First-principles data

compound & case & functional & remark & adsorption energy (negative if bound) [eV] \\
\hline
SiH$_{2}$ adsorbed on Ru(0001)-(2×2)-O with 0.25 ML O in hcp hollows & adsorbed without dissociation, 0.99/nm² & r2SCAN+rVV10 & not checked against measurements; a bond of the surface opens & -4.62 \\
SiH2(NHtBu)2 adsorbed on TiN(111), with a full layer of NH in the places of the next N & adsorbed without dissociation, 0.68/nm² & r2SCAN+rVV10 & not checked against measurements; an idealized termination & -0.87 \\